Relaxed structures from a DFT study of these cases:
- a layer of atomic O on the Al-terminated NiAl(100) surface; 10.6 O atoms/nm²
- subsurface interstitial O under the Al-terminated NiAl(100) surface
- inward diffusion of O at the Al-terminated NiAl(100) surface
- outward diffusion of O at the Al-terminated NiAl(100) surface
- the transition state for diffusion of O into the Al-terminated NiAl(100) surface

They can include metastable forms, forms that only their symmetry keeps from distorting, and reference structures, such as a clean host or a free molecule. Many lattices were held, and may come from another functional. Learned potentials proposed many of the starting structures, and made any amorphous part.

A slab (40 Al, 32 Ni and 7 O atoms), relaxed in rev-vdW-DF2 with the first 24 atoms held:
79
Lattice="8.1419 0 0 0 8.1419 0 0 0 25" pbc="T T F"
Al 2.035 0 5.5
Al 6.106 0 5.5
Al 0 2.035 5.5
Al 4.071 2.035 5.5
Al 2.035 4.071 5.5
Al 6.106 4.071 5.5
Al 0 6.106 5.5
Al 4.071 6.106 5.5
Ni 0 0 6.939
Ni 4.071 0 6.939
Ni 2.035 2.035 6.939
Ni 6.106 2.035 6.939
Ni 0 4.071 6.939
Ni 4.071 4.071 6.939
Ni 2.035 6.106 6.939
Ni 6.106 6.106 6.939
Al 2.035 0 8.379
Al 6.106 0 8.379
Al 0 2.035 8.379
Al 4.071 2.035 8.379
Al 2.035 4.071 8.379
Al 6.106 4.071 8.379
Al 0 6.106 8.379
Al 4.071 6.106 8.379
Ni 4.064 0.019 9.842
Ni 8.131 0.005 9.831
Ni 6.11 2.026 9.83
Ni 2.041 2.054 9.819
Ni 0.01 4.058 9.854
Ni 4.076 4.063 9.859
Ni 2.029 6.109 9.86
Ni 6.107 6.094 9.854
Al 2.01 0.044 11.258
Al 6.096 -0.001 11.27
Al 0.013 2.033 11.28
Al 4.083 2.059 11.295
Al 6.131 4.021 11.279
Al 2.04 4.065 11.292
Al 4.071 6.118 11.258
Al 8.129 6.096 11.262
Ni 2.017 6.164 12.627
Ni 4.001 0.066 12.663
Ni 8.135 0.057 12.719
Ni 4.155 4.081 12.729
Ni 6.101 6.01 12.662
Ni 2.009 2.044 12.788
Ni 6.2 2.03 12.815
Ni 8.116 3.971 12.791
Al 8.141 6.143 14.027
Al 6.044 8.03 14.006
Al 2.103 4.092 14.072
Al 4.033 6.2 14.081
Al 1.95 0.058 14.225
Al 4.112 2.061 14.158
Al 6.184 3.902 14.433
Al 0.035 1.997 14.51
Ni 6.068 6.06 15.359
Ni 2.034 6.166 15.421
Ni 4.075 4.294 15.472
Ni 0.307 4.406 15.517
Ni 3.937 0.005 15.583
Ni 5.979 1.464 15.654
Ni 2.216 2.069 15.707
Ni 7.925 7.865 15.691
O 7.144 3.021 16.046
Al 2.209 4.086 16.911
Al 4.277 2.299 17.009
Al 5.777 7.736 17.066
Al 0.962 1.032 17.49
Al 5.412 5.058 17.512
Al 0.439 6.124 17.568
Al 2.987 6.777 17.642
Al 7.154 3.209 17.9
O 5.344 3.299 18.149
O 7.218 5.025 18.13
O 2.027 5.256 18.228
O 4.726 6.614 18.216
O 1.475 7.632 18.233
O 0.112 2.095 18.558

A slab (40 Al, 32 Ni and 7 O atoms), relaxed in rev-vdW-DF2 with the first 24 atoms held:
79
Lattice="8.1419 0 0 0 8.1419 0 0 0 25" pbc="T T F"
Al 2.035 0 5.5
Al 6.106 0 5.5
Al 0 2.035 5.5
Al 4.071 2.035 5.5
Al 2.035 4.071 5.5
Al 6.106 4.071 5.5
Al 0 6.106 5.5
Al 4.071 6.106 5.5
Ni 0 0 6.939
Ni 4.071 0 6.939
Ni 2.035 2.035 6.939
Ni 6.106 2.035 6.939
Ni 0 4.071 6.939
Ni 4.071 4.071 6.939
Ni 2.035 6.106 6.939
Ni 6.106 6.106 6.939
Al 2.035 0 8.379
Al 6.106 0 8.379
Al 0 2.035 8.379
Al 4.071 2.035 8.379
Al 2.035 4.071 8.379
Al 6.106 4.071 8.379
Al 0 6.106 8.379
Al 4.071 6.106 8.379
Ni 4.072 0.015 9.84
Ni 2.05 2.035 9.827
Ni 6.126 2.03 9.827
Ni 6.088 6.106 9.847
Ni 8.14 8.135 9.819
Ni 0.003 4.06 9.86
Ni 4.074 4.079 9.856
Ni 2.011 6.108 9.85
Al 2.025 0.01 11.272
Al 0.047 2.005 11.273
Al 4.106 2.06 11.268
Al 2.043 4.061 11.272
Al 6.109 4.059 11.275
Al 4.03 6.131 11.262
Al 8.093 6.102 11.273
Al 6.114 8.138 11.276
Ni 4.054 0.066 12.679
Ni 2.102 1.998 12.741
Ni 6.226 2.01 12.702
Ni 8.141 4.017 12.682
Ni 4.092 4.118 12.715
Ni 1.937 6.139 12.673
Ni 6.009 6.097 12.704
Ni 0.017 8.128 12.752
Al 4.234 2.079 14.102
Al 2.023 4.053 14.069
Al 8.006 6.079 14.141
Al 3.933 6.247 14.105
Al 6.089 8.141 14.138
Al 6.148 4 14.194
Al 1.989 0.017 14.303
Al 0.117 1.95 14.263
Ni 0.057 4.028 15.438
Ni 4.011 4.178 15.381
Ni 1.84 6.04 15.39
Ni 5.891 6.129 15.437
Ni 4.079 0.143 15.585
Ni 2.364 2.119 15.552
Ni 6.321 1.937 15.664
Ni 7.946 7.898 15.772
O 4.551 5.355 16.807
Al 4.512 2.472 17.062
Al 5.923 8.054 17.135
Al 1.86 3.736 17.15
Al 1.181 0.994 17.311
Al 3.361 6.709 17.522
Al 7.294 3.327 17.604
Al 0.634 6.323 17.588
O 2.157 5.285 17.991
O 0.711 2.573 18.175
O 7.454 5.199 18.226
Al 5.67 5.313 18.193
O 1.838 7.706 18.176
O 5.575 3.466 18.323
O 5.043 7.008 18.499

A slab (40 Al, 32 Ni and 7 O atoms), relaxed in rev-vdW-DF2 with the first 24 atoms held:
79
Lattice="8.1419 0 0 0 8.1419 0 0 0 25" pbc="T T F"
Al 2.035 0 5.5
Al 6.106 0 5.5
Al 0 2.035 5.5
Al 4.071 2.035 5.5
Al 2.035 4.071 5.5
Al 6.106 4.071 5.5
Al 0 6.106 5.5
Al 4.071 6.106 5.5
Ni 0 0 6.939
Ni 4.071 0 6.939
Ni 2.035 2.035 6.939
Ni 6.106 2.035 6.939
Ni 0 4.071 6.939
Ni 4.071 4.071 6.939
Ni 2.035 6.106 6.939
Ni 6.106 6.106 6.939
Al 2.035 0 8.379
Al 6.106 0 8.379
Al 0 2.035 8.379
Al 4.071 2.035 8.379
Al 2.035 4.071 8.379
Al 6.106 4.071 8.379
Al 0 6.106 8.379
Al 4.071 6.106 8.379
Ni 0.004 0.003 9.818
Ni 6.115 2.038 9.841
Ni 2.037 2.057 9.832
Ni 4.063 4.068 9.843
Ni 2.03 6.099 9.83
Ni 4.07 0.001 9.857
Ni 0.017 4.056 9.855
Ni 6.091 6.1 9.854
Al 2.005 0.018 11.25
Al 6.12 0.013 11.254
Al 0.019 2.022 11.285
Al 4.078 2.061 11.279
Al 6.109 4.04 11.265
Al 2.045 4.08 11.305
Al 0.005 6.093 11.261
Al 4.043 6.095 11.294
Ni 3.935 0.095 12.617
Ni 6.154 5.997 12.608
Ni 6.14 2.029 12.744
Ni 8.127 4.04 12.713
Ni 4.094 4.053 12.724
Ni 1.995 6.157 12.678
Ni 0.011 8.119 12.714
Ni 2.073 2.027 12.757
O 4.903 7.031 13.839
Al 2.099 4.187 14.146
Al 8.125 6.096 14.15
Al 6.234 0.051 14.155
Al 0.074 1.981 14.192
Al 4.137 2.006 14.24
Al 6.032 4.116 14.281
Al 2.029 8.121 14.296
Ni 0.025 4.02 15.409
Al 4.201 6.358 15.375
Ni 2.092 2.141 15.512
Ni 6.252 2.015 15.567
Ni 3.973 4.034 15.638
Ni 1.851 6.138 15.657
Ni 8.04 8.009 15.754
Ni 6.513 5.874 16.042
Ni 3.357 0.268 16.427
Al 5.779 8.076 16.842
Al 1.796 3.837 17.12
Al 4.394 2.278 17.206
Al 1.175 1.037 17.536
Al 7.212 3.413 17.619
Al 0.162 6.403 17.794
O 1.703 5.401 17.967
O 0.655 2.675 18.181
Al 5.32 5.148 18.174
Al 2.831 6.845 18.196
O 5.461 3.307 18.298
O 7.141 5.155 18.439
O 1.205 7.732 18.637
O 4.2 6.143 19

A slab (40 Al, 32 Ni and 7 O atoms), relaxed in rev-vdW-DF2 with the first 24 atoms held:
79
Lattice="8.1419 0 0 0 8.1419 0 0 0 25" pbc="T T F"
Al 2.035 0 5.5
Al 6.106 0 5.5
Al 0 2.035 5.5
Al 4.071 2.035 5.5
Al 2.035 4.071 5.5
Al 6.106 4.071 5.5
Al 0 6.106 5.5
Al 4.071 6.106 5.5
Ni 0 0 6.939
Ni 4.071 0 6.939
Ni 2.035 2.035 6.939
Ni 6.106 2.035 6.939
Ni 0 4.071 6.939
Ni 4.071 4.071 6.939
Ni 2.035 6.106 6.939
Ni 6.106 6.106 6.939
Al 2.035 0 8.379
Al 6.106 0 8.379
Al 0 2.035 8.379
Al 4.071 2.035 8.379
Al 2.035 4.071 8.379
Al 6.106 4.071 8.379
Al 0 6.106 8.379
Al 4.071 6.106 8.379
Ni 2.041 2.047 9.832
Ni 6.11 2.025 9.84
Ni 0.014 4.086 9.844
Ni 2.035 6.112 9.845
Ni 6.104 6.101 9.848
Ni 4.068 8.131 9.848
Ni 8.135 8.134 9.822
Ni 4.069 4.077 9.867
Al 0.022 2.032 11.247
Al 2.007 0.021 11.261
Al 4.065 2.041 11.267
Al 2.049 4.09 11.284
Al 6.118 4.069 11.253
Al 0.007 6.121 11.283
Al 4.056 6.085 11.303
Al 6.11 8.114 11.273
Ni 6.144 1.986 12.638
Ni 0.009 4.064 12.647
Ni 4.029 8.135 12.56
Ni 8.118 0.023 12.701
Ni 2.031 1.99 12.748
Ni 4.114 4.029 12.697
Ni 6.07 6.107 12.74
Ni 2.059 6.267 12.783
Al 2.044 4.152 14.045
Al 8.111 2.089 14.14
Al 6.15 3.961 14.088
Al 8.122 6.052 14.111
Al 4.077 1.945 14.178
Al 4.065 6.335 14.386
Al 6.323 8.115 14.353
Al 1.785 0.078 14.539
O 4.523 0.163 14.669
Ni 4.112 4.05 15.384
Ni 2.036 2.304 15.472
Ni 6.17 5.825 15.514
Ni 1.911 6.01 15.514
Ni 0.056 4.089 15.587
Ni 7.97 7.495 16.078
Ni 7.927 1.78 16.538
Ni 4.119 1.644 16.664
Al 5.916 3.273 16.799
Al 6.153 0.475 17.326
Al 2.868 4.317 17.289
Al 1.889 1.641 17.756
Al 6.602 5.921 17.917
Al 1.297 6.818 17.882
O 2.98 5.997 18.004
Al 0.113 3.895 18.067
Al 3.817 7.648 18.063
O 6.407 4.14 18.33
O 1.813 3.357 18.5
O 5.544 7.255 18.525
O 0.142 5.698 18.639
O 2.154 0.104 18.68

A slab (40 Al, 32 Ni and 7 O atoms), relaxed in rev-vdW-DF2 with the first 24 atoms held:
79
Lattice="8.1419 0 0 0 8.1419 0 0 0 25" pbc="T T F"
Al 2.035 0 5.5
Al 6.106 0 5.5
Al 0 2.035 5.5
Al 4.071 2.035 5.5
Al 2.035 4.071 5.5
Al 6.106 4.071 5.5
Al 0 6.106 5.5
Al 4.071 6.106 5.5
Ni 0 0 6.939
Ni 4.071 0 6.939
Ni 2.035 2.035 6.939
Ni 6.106 2.035 6.939
Ni 0 4.071 6.939
Ni 4.071 4.071 6.939
Ni 2.035 6.106 6.939
Ni 6.106 6.106 6.939
Al 2.035 0 8.379
Al 6.106 0 8.379
Al 0 2.035 8.379
Al 4.071 2.035 8.379
Al 2.035 4.071 8.379
Al 6.106 4.071 8.379
Al 0 6.106 8.379
Al 4.071 6.106 8.379
Ni 4.051 0.012 9.827
Ni 6.113 2.041 9.839
Ni 2.055 2.058 9.831
Ni 0.01 4.047 9.847
Ni 4.082 4.082 9.842
Ni 6.086 6.084 9.847
Ni 2.041 6.112 9.853
Ni 8.134 8.134 9.854
Al 6.046 8.128 11.249
Al 2.028 0.03 11.277
Al 0.03 2.023 11.281
Al 4.097 2.07 11.276
Al 2.066 4.093 11.281
Al 6.119 4.051 11.291
Al 8.131 6.048 11.253
Al 4.058 6.128 11.288
Ni 8.047 8.048 12.494
Ni 4.012 0.072 12.697
Ni 6.151 1.986 12.735
Ni 2.125 2.115 12.74
Ni 0.037 4.004 12.706
Ni 2.001 6.15 12.725
Ni 6.095 6.082 12.722
Ni 4.123 4.12 12.755
Al 2.087 0.058 14.238
Al 4.149 2.092 14.19
Al 6.16 3.983 14.222
Al 2.069 4.092 14.161
Al 8.113 6.042 14.201
Al 4.03 6.2 14.176
Al 6.018 8.105 14.179
Al 0.07 2.11 14.266
O 0.291 0.314 14.434
Ni 6.019 6.025 15.449
Ni 2.03 6.115 15.479
Ni 6.187 1.916 15.64
Ni 0.058 4.018 15.636
Ni 4.125 4.21 15.561
Ni 3.938 0.145 15.737
Ni 2.277 2.162 15.773
Ni 7.741 7.748 16.123
Al 2.131 4.106 16.973
Al 4.33 2.294 17.107
Al 5.72 7.841 17.215
Al 0.98 1.074 17.595
Al 5.451 5.086 17.637
Al 2.986 6.819 17.727
Al 0.386 6.254 17.823
Al 7.228 3.234 17.923
O 5.394 3.318 18.227
O 7.225 5.055 18.27
O 1.966 5.312 18.263
O 4.711 6.617 18.311
O 1.554 7.715 18.402
O 0.196 2.18 18.682

A slab (40 Al, 32 Ni and 7 O atoms), relaxed in rev-vdW-DF2 with the first 24 atoms held:
79
Lattice="8.1419 0 0 0 8.1419 0 0 0 25" pbc="T T F"
Al 2.035 0 5.5
Al 6.106 0 5.5
Al 0 2.035 5.5
Al 4.071 2.035 5.5
Al 2.035 4.071 5.5
Al 6.106 4.071 5.5
Al 0 6.106 5.5
Al 4.071 6.106 5.5
Ni 0 0 6.939
Ni 4.071 0 6.939
Ni 2.035 2.035 6.939
Ni 6.106 2.035 6.939
Ni 0 4.071 6.939
Ni 4.071 4.071 6.939
Ni 2.035 6.106 6.939
Ni 6.106 6.106 6.939
Al 2.035 0 8.379
Al 6.106 0 8.379
Al 0 2.035 8.379
Al 4.071 2.035 8.379
Al 2.035 4.071 8.379
Al 6.106 4.071 8.379
Al 0 6.106 8.379
Al 4.071 6.106 8.379
Ni 2.047 2.042 9.843
Ni 6.113 2.031 9.848
Ni 4.065 4.08 9.844
Ni 2.034 6.11 9.847
Ni 6.097 6.104 9.84
Ni 0.001 8.135 9.843
Ni 0.011 4.084 9.85
Ni 4.06 8.129 9.855
Al 2.029 0.012 11.272
Al 0.048 2.04 11.251
Al 4.059 2.033 11.265
Al 2.044 4.082 11.275
Al 6.104 4.097 11.26
Al 4.063 6.098 11.283
Al 8.126 6.111 11.272
Al 6.094 8.103 11.264
Ni 6.145 2.03 12.471
Ni 4.064 0.012 12.735
Ni 8.109 0.01 12.719
Ni 2.066 2.045 12.703
Ni 8.104 4.075 12.721
Ni 1.997 6.149 12.667
Ni 6.089 6.083 12.734
Ni 4.128 4.026 12.751
Al 2.023 4.109 14.065
Al 4.056 6.092 14.126
Al 1.958 0.021 14.181
Al 6.109 0.037 14.199
Al 0.018 2.037 14.163
Al 8.102 6.106 14.17
Al 4.137 2.016 14.272
Al 6.145 4.023 14.354
O 6.137 2.024 14.532
Ni 2 6.11 15.444
Ni 2.037 2.122 15.461
Ni 3.956 4.126 15.488
Ni 3.955 8.027 15.467
Ni 0.178 4.158 15.588
Ni 6.04 6.157 15.552
Ni 0.019 7.937 15.729
Ni 7.324 1.996 16.468
Al 5.856 0.205 16.976
Al 5.298 3.09 17.092
Al 2.329 4.116 17.192
Al 1.183 1.457 17.577
Al 0.916 6.662 17.635
Al 3.429 7.255 17.682
Al 7.801 3.826 18.02
O 2.501 5.718 18.044
Al 6.101 5.808 17.969
O 1.899 8.133 18.325
O 1.317 3.113 18.447
O 5.117 7.238 18.425
O 5.96 4.077 18.477
O 7.843 5.67 18.482

A slab (40 Al, 32 Ni and 7 O atoms), relaxed in rev-vdW-DF2 with the first 24 atoms held:
79
Lattice="8.1419 0 0 0 8.1419 0 0 0 25" pbc="T T F"
Al 2.035 0 5.5
Al 6.106 0 5.5
Al 0 2.035 5.5
Al 4.071 2.035 5.5
Al 2.035 4.071 5.5
Al 6.106 4.071 5.5
Al 0 6.106 5.5
Al 4.071 6.106 5.5
Ni 0 0 6.939
Ni 4.071 0 6.939
Ni 2.035 2.035 6.939
Ni 6.106 2.035 6.939
Ni 0 4.071 6.939
Ni 4.071 4.071 6.939
Ni 2.035 6.106 6.939
Ni 6.106 6.106 6.939
Al 2.035 0 8.379
Al 6.106 0 8.379
Al 0 2.035 8.379
Al 4.071 2.035 8.379
Al 2.035 4.071 8.379
Al 6.106 4.071 8.379
Al 0 6.106 8.379
Al 4.071 6.106 8.379
Ni 4.071 0.013 9.829
Ni 2.038 2.03 9.832
Ni 6.108 2.039 9.849
Ni 4.071 4.083 9.848
Ni 2.036 6.106 9.845
Ni -0.001 8.129 9.849
Ni 8.14 4.057 9.852
Ni 6.105 6.112 9.853
Al 6.097 0.01 11.274
Al 0.014 2 11.271
Al 4.072 2.058 11.276
Al 2.038 4.059 11.272
Al 6.097 4.081 11.276
Al 0.001 6.084 11.27
Al 4.071 6.14 11.273
Al 2.036 8.14 11.277
Ni 4.052 0.057 12.728
Ni 2.04 2.011 12.726
Ni 6.136 2.052 12.688
Ni 8.133 3.995 12.674
Ni 4.069 4.143 12.712
Ni 2.046 6.099 12.68
Ni 6.097 6.132 12.714
Ni 8.137 8.091 12.72
Al 6.063 0.041 14.148
Al 4.102 2.103 14.12
Al 2.018 4.035 14.138
Al 0.011 6.016 14.105
Al 0.053 1.956 14.22
Al 6.086 4.097 14.189
Al 4.083 6.21 14.208
Al 2.023 8.135 14.209
Ni 2.012 6.079 15.422
Ni 6.154 2.057 15.473
Ni 8.139 3.994 15.484
Ni 4.035 4.195 15.499
Ni 6.167 6.189 15.495
Ni 8.061 7.945 15.519
Ni 2.127 2.017 15.596
Ni 4.027 0.168 15.678
Al 4.249 2.304 16.979
Al 1.827 3.714 17.188
Al 5.851 8.019 17.209
Al 0.34 6.133 17.429
Al 0.604 0.984 17.567
Al 5.439 5.117 17.569
Al 2.952 6.884 17.612
Al 7.069 3.02 17.93
O 1.979 5.312 17.958
O 6.947 1.081 18.078
O 7.215 4.957 18.095
O 0.717 2.689 18.245
O 5.262 3.353 18.167
O 4.694 6.675 18.206
O 1.357 7.648 18.217

A slab (40 Al, 32 Ni and 7 O atoms), relaxed in rev-vdW-DF2 with the first 24 atoms held:
79
Lattice="8.1419 0 0 0 8.1419 0 0 0 25" pbc="T T F"
Al 2.035 0 5.5
Al 6.106 0 5.5
Al 0 2.035 5.5
Al 4.071 2.035 5.5
Al 2.035 4.071 5.5
Al 6.106 4.071 5.5
Al 0 6.106 5.5
Al 4.071 6.106 5.5
Ni 0 0 6.939
Ni 4.071 0 6.939
Ni 2.035 2.035 6.939
Ni 6.106 2.035 6.939
Ni 0 4.071 6.939
Ni 4.071 4.071 6.939
Ni 2.035 6.106 6.939
Ni 6.106 6.106 6.939
Al 2.035 0 8.379
Al 6.106 0 8.379
Al 0 2.035 8.379
Al 4.071 2.035 8.379
Al 2.035 4.071 8.379
Al 6.106 4.071 8.379
Al 0 6.106 8.379
Al 4.071 6.106 8.379
Ni 2.031 2.038 9.845
Ni 6.11 2.027 9.838
Ni 8.138 4.068 9.836
Ni 2.035 6.112 9.834
Ni 0 8.141 9.815
Ni 4.075 0.002 9.858
Ni 4.072 4.073 9.864
Ni 6.111 6.106 9.855
Al 2.029 0.007 11.273
Al 6.118 0 11.281
Al 4.077 2.037 11.276
Al 8.138 2.025 11.275
Al 2.027 4.083 11.272
Al 6.11 4.052 11.273
Al 0.013 6.109 11.274
Al 4.068 6.113 11.274
Ni 0.036 -0.001 12.74
Ni 4.042 0.035 12.719
Ni 2.007 2.027 12.702
Ni 6.145 2.001 12.724
Ni 0.015 4.057 12.712
Ni 4.043 4.058 12.695
Ni 2.004 6.15 12.695
Ni 6.161 6.097 12.678
Al 6.146 4.078 14.1
Al 4.089 6.143 14.07
Al 6.154 8.084 14.139
Al 4.04 2.031 14.161
Al 1.964 4.065 14.159
Al 1.982 0.095 14.311
Al 0.086 2.005 14.264
Al 8.129 6.122 14.25
Ni 4.028 4.17 15.287
Ni 6.211 2 15.414
Ni 2.051 6.16 15.433
Ni 4.108 8.061 15.437
Ni 8.035 4.094 15.612
Ni 6.057 6.043 15.589
Ni 7.982 8.032 15.932
Ni 3.971 2.021 16.597
Al 5.606 3.72 16.864
Al 5.905 0.365 17.052
Al 2.598 4.252 17.055
O 1.089 3.368 17.471
Al 0.992 6.777 17.717
Al 3.504 7.492 17.685
Al 0.697 1.452 17.798
O 2.616 5.866 17.921
Al 6.386 6.036 18.005
O 1.933 0.16 18.292
O 5.223 7.369 18.418
O 6.076 4.294 18.486
Al 7.85 3.827 18.655
O 8.067 5.705 18.705
O 7.848 2.137 19.099

A slab (40 Al, 32 Ni and 7 O atoms), relaxed in rev-vdW-DF2 with the first 24 atoms held:
79
Lattice="8.1419 0 0 0 8.1419 0 0 0 25" pbc="T T F"
Al 2.035 0 5.5
Al 6.106 0 5.5
Al 0 2.035 5.5
Al 4.071 2.035 5.5
Al 2.035 4.071 5.5
Al 6.106 4.071 5.5
Al 0 6.106 5.5
Al 4.071 6.106 5.5
Ni 0 0 6.939
Ni 4.071 0 6.939
Ni 2.035 2.035 6.939
Ni 6.106 2.035 6.939
Ni 0 4.071 6.939
Ni 4.071 4.071 6.939
Ni 2.035 6.106 6.939
Ni 6.106 6.106 6.939
Al 2.035 0 8.379
Al 6.106 0 8.379
Al 0 2.035 8.379
Al 4.071 2.035 8.379
Al 2.035 4.071 8.379
Al 6.106 4.071 8.379
Al 0 6.106 8.379
Al 4.071 6.106 8.379
Ni 8.137 0 9.83
Ni 2.023 2.042 9.844
Ni 6.104 2.03 9.839
Ni 2.036 6.112 9.832
Ni 0.013 4.074 9.856
Ni 4.082 4.07 9.856
Ni 6.116 6.102 9.854
Ni 4.063 8.136 9.852
Al 2.013 0.005 11.265
Al 4.063 2.024 11.265
Al 8.123 2.036 11.278
Al 2.054 4.092 11.271
Al 6.135 4.053 11.266
Al 0.022 6.109 11.274
Al 4.068 6.104 11.271
Al 6.095 8.14 11.262
Ni 3.999 0.009 12.694
Ni 8.132 0.015 12.711
Ni 2.003 2.042 12.669
Ni 6.087 2.004 12.709
Ni 4.111 4.033 12.673
Ni 0.072 4.057 12.734
Ni 6.14 6.094 12.658
Ni 2.041 6.156 12.723
Al 2.1 4.065 14.145
Al 6.177 4.06 14.097
Al 4.101 6.067 14.109
Al 6.087 8.095 14.08
Al 0.029 2.006 14.248
Al 3.993 2.023 14.183
Al 0.006 6.135 14.156
Al 1.953 0.133 14.269
Ni 6.091 1.974 15.426
Ni 0.019 4.122 15.416
Ni 4.234 4.066 15.428
Ni 2.051 6.229 15.425
Ni 4.055 8.055 15.384
Ni 6.098 6.083 15.511
Ni 7.968 8.007 15.685
Ni 3.581 1.876 16.761
Al 5.868 0.189 16.947
Al 2.492 4.154 16.955
O 0.76 3.742 17.15
Al 5.36 3.118 17.317
O 2.435 5.903 17.577
Al 0.807 6.901 17.671
Al 3.412 7.508 17.673
Al 6.23 5.797 17.899
O 5.125 7.182 18.325
Al 1.865 1.786 18.464
O 6.242 4.041 18.539
O 1.852 8.127 18.549
Al 8.072 3.98 18.704
O 7.911 5.835 18.673
O 0.804 2.711 19.512

A slab (40 Al, 32 Ni and 7 O atoms), relaxed in rev-vdW-DF2 with the first 24 atoms held:
79
Lattice="8.1419 0 0 0 8.1419 0 0 0 25" pbc="T T F"
Al 2.035 0 5.5
Al 6.106 0 5.5
Al 0 2.035 5.5
Al 4.071 2.035 5.5
Al 2.035 4.071 5.5
Al 6.106 4.071 5.5
Al 0 6.106 5.5
Al 4.071 6.106 5.5
Ni 0 0 6.939
Ni 4.071 0 6.939
Ni 2.035 2.035 6.939
Ni 6.106 2.035 6.939
Ni 0 4.071 6.939
Ni 4.071 4.071 6.939
Ni 2.035 6.106 6.939
Ni 6.106 6.106 6.939
Al 2.035 0 8.379
Al 6.106 0 8.379
Al 0 2.035 8.379
Al 4.071 2.035 8.379
Al 2.035 4.071 8.379
Al 6.106 4.071 8.379
Al 0 6.106 8.379
Al 4.071 6.106 8.379
Ni 0.009 0.001 9.819
Ni 2.032 2.03 9.842
Ni 6.111 2.027 9.839
Ni 8.133 4.068 9.848
Ni 2.033 6.111 9.839
Ni 4.081 0.005 9.852
Ni 4.059 4.073 9.861
Ni 6.11 6.11 9.859
Al 2.049 -0.001 11.274
Al 6.136 0.005 11.277
Al 4.076 2.043 11.275
Al 8.14 2.02 11.275
Al 2.011 4.07 11.266
Al 6.088 4.056 11.261
Al 0.008 6.117 11.272
Al 4.066 6.117 11.269
Ni 4.086 0.047 12.702
Ni 2.01 2.005 12.702
Ni 6.141 2.003 12.715
Ni 3.988 4.071 12.692
Ni 8.121 4.055 12.68
Ni 2.013 6.129 12.682
Ni 6.136 6.112 12.664
Ni 0.093 0.015 12.765
Al 6.086 4.068 14.043
Al 4.058 6.172 14.082
Al 6.207 8.108 14.14
Al 4.019 2.038 14.17
Al 1.922 4.012 14.18
Al 8.132 6.124 14.192
Al 0.097 1.999 14.299
Al 2.041 0.063 14.357
Ni 3.996 4.175 15.283
Ni 6.177 2.011 15.394
Ni 2.011 6.056 15.411
Ni 4.217 8.123 15.439
Ni 7.951 4.118 15.539
Ni 6.066 6.052 15.467
Ni 8.068 8.03 15.91
Ni 4.135 2.051 16.67
Al 5.67 3.903 16.808
Al 2.785 4.4 17.208
Al 6.41 0.962 17.511
Al 1.055 1.52 17.583
Al 1.329 6.865 17.658
Al 3.855 7.645 17.742
Al 6.675 6.263 17.81
O 1.563 3.298 17.968
O 2.971 6.021 18.04
Al 7.98 3.908 18.247
O 2.199 0.279 18.269
O 7.616 2.046 18.43
O 6.236 4.524 18.388
O 5.602 7.639 18.416
O 0.182 5.771 18.501

A slab (40 Al, 32 Ni and 7 O atoms), relaxed in rev-vdW-DF2 with the first 24 atoms held:
79
Lattice="8.1419 0 0 0 8.1419 0 0 0 25" pbc="T T F"
Al 2.035 0 5.5
Al 6.106 0 5.5
Al 0 2.035 5.5
Al 4.071 2.035 5.5
Al 2.035 4.071 5.5
Al 6.106 4.071 5.5
Al 0 6.106 5.5
Al 4.071 6.106 5.5
Ni 0 0 6.939
Ni 4.071 0 6.939
Ni 2.035 2.035 6.939
Ni 6.106 2.035 6.939
Ni 0 4.071 6.939
Ni 4.071 4.071 6.939
Ni 2.035 6.106 6.939
Ni 6.106 6.106 6.939
Al 2.035 0 8.379
Al 6.106 0 8.379
Al 0 2.035 8.379
Al 4.071 2.035 8.379
Al 2.035 4.071 8.379
Al 6.106 4.071 8.379
Al 0 6.106 8.379
Al 4.071 6.106 8.379
Ni 8.125 -0.001 9.825
Ni 6.128 2.034 9.823
Ni 8.138 4.087 9.847
Ni 2.018 6.108 9.832
Ni 2.04 2.036 9.851
Ni 4.08 4.071 9.855
Ni 6.102 6.109 9.854
Ni 4.072 8.124 9.856
Al 6.099 0.011 11.282
Al 0.002 2.048 11.274
Al 4.132 2.013 11.251
Al 2.033 4.106 11.273
Al 6.121 4.063 11.275
Al 4.044 6.094 11.27
Al 8.126 6.126 11.283
Al 2.002 8.113 11.265
Ni 2.093 2.027 12.491
Ni 6.213 2.05 12.744
Ni 4.083 4.008 12.689
Ni 0.024 4.088 12.749
Ni 1.965 6.136 12.74
Ni 6.086 6.105 12.681
Ni 3.991 8.123 12.71
Ni 8.121 0.054 12.767
Al 4.128 2.006 14.129
Al 4.045 6.034 14.081
Al 6.072 8.139 14.11
Al 2.033 3.987 14.164
Al 6.154 4.075 14.165
Al 8.087 6.169 14.184
Al 1.922 0.103 14.321
Al 8.104 2.066 14.413
O 1.842 2.022 14.57
Ni 4.162 4.08 15.445
Ni 2 6.11 15.431
Ni 4.021 7.966 15.378
Ni 6.012 6.12 15.496
Ni 6.066 2.029 15.626
Ni 8.109 4.254 15.63
Ni 7.892 8.035 15.784
Ni 3.089 1.818 16.433
Al 2.126 3.993 16.882
Al 5.756 0.084 16.974
Al 4.789 2.872 17.425
O 2.278 5.663 17.642
Al 0.613 6.583 17.597
Al 3.187 7.333 17.614
Al 1.049 1.29 17.662
Al 5.836 5.674 17.855
Al 7.562 3.764 18.016
O 4.88 7.134 18.333
O 1.626 7.899 18.429
O 5.737 3.948 18.456
O 7.576 5.584 18.48
O 0.276 2.449 18.712
